First-principles data

V5Cr4Ga (P4/mmm) was studied in r2SCAN meta-GGA, where its largest sphere-integrated spin magnetisation equals 1.72 Bohr magnetons. Within r2SCAN meta-GGA, YFe3CoB (P6/mmm) is found to have a magnetic moment of 0.00 μ_B/atom. Measurements on it find a saturation moment per atom of 1.02 μB. Ca3Au (Pnma) was studied in r2SCAN meta-GGA, where its visible transmittance T_vis at a film thickness of 10 nm equals 52 %, its width of the hyperbolic region equals 0.00 eV and its absorptive part ε_2 of the interband dielectric function averaged from 800 to 2500 nm equals 32. Within r2SCAN+rVV10, BaSrSn2Sb (Imm2) is found to have a volume of 35.9 A^3/atom. LaAg3S3 (R-3) was studied in HSE06 hybrid DFT, where its theoretical minimum direct band gap equals 2.25 eV and its theoretical energy gap including spin-orbit interaction equals 2.24 eV. Sr3GeO5 (I4/mcm) was studied in r2SCAN meta-GGA, where its shear modulus equals 53.1 GPa, its elastic modulus (E) equals 133 GPa, its transverse contraction ratio equals 0.25, its density equals 5.19 g/cc, its bulk modulus equals 87.1 GPa and its universal anisotropy equals 0.27. Ag3PO4 (I-42m) was studied in r2SCAN meta-GGA, where its m_e* equals 0.41 m0. Y3Pt2AuIn3 (P-62m) was studied in r2SCAN meta-GGA, where its N(E_F) with SOC equals 0.42 per eV per atom. BaCuSi (P213) was studied in r2SCAN meta-GGA, where its elastic stiffness C11 equals 83.9 GPa, its elastic stiffness C12 equals 40.4 GPa and its elastic stiffness C44 equals 29.0 GPa. Within r2SCAN meta-GGA, Cu2Au (Pnma) is found to have a C_abs/V of a small sphere in water (400–700 nm) of 28 μm²/μm³ and a C_abs/V of a small sphere in water (700–1350 nm) of 2.0 μm²/μm³. Ti5In2Ga (I4/mmm) was studied in r2SCAN meta-GGA, where its density of electronic states at ε_F equals 0.77 per eV per atom. Ca6Ir2In (Immm) was studied in r2SCAN meta-GGA, where its nearest-neighbour spacing d(Ir–Ir) equals 2.59 Å, its shortest Ir–In distance equals 2.81 Å, its shortest Ca–Ir distance equals 2.85 Å and its shortest Ca–In distance equals 3.33 Å. Within r2SCAN meta-GGA, In12Ga4Ir2O15 (Pnn2) is found to have a 5s-projected electron count per In site in the occupied bands of 0.9, a VBM-referenced center of mass of the occupied In 5s partial DOS of -4.49 eV, a 5p-projected electron count per In site in the occupied bands of 1.2, a VBM-referenced center of mass of the occupied In 5p partial DOS of -3.04 eV, a 4s-projected electron count per Ga site in the occupied bands of 0.5 and a VBM-referenced center of mass of the occupied Ga 4s partial DOS of -6.57 eV. PrCo2B2C (I4/mmm) was studied in r2SCAN meta-GGA, where its 2p-projected electron count per C site in the occupied bands equals 3.2 and its normalized first moment of the occupied C 2p projected density of states about E_F equals -4.35 eV. Hf2NbRh (P4/mmm) was studied in r2SCAN meta-GGA, where its shear modulus equals 46.0 GPa, its elastic modulus (E) equals 126 GPa, its transverse contraction ratio equals 0.37, its density equals 12.4 g/cc, its bulk modulus equals 155 GPa and its universal anisotropy equals 3.5. frankdicksonite (BaF2) was studied in r2SCAN meta-GGA, where its bulk/shear modulus ratio equals 2.38, its longitudinal wave speed c_L equals 4.41 km s⁻¹, its v_t equals 2.29 km s⁻¹, its Debye-averaged speed of sound equals 2.56 km s⁻¹, its Debye temperature (Θ_D) equals 282 K and its minimum phonon thermal conductivity equals 0.68 W/(m K). In the lab, it shows a longitudinal speed of sound of 4.342 km/s (fluorite, 298 K, Hill average, pulse superposition), a transverse speed of sound of 2.284 km/s (fluorite, 298 K, Hill average, pulse superposition) and a Debye temperature of 283 K (cubic).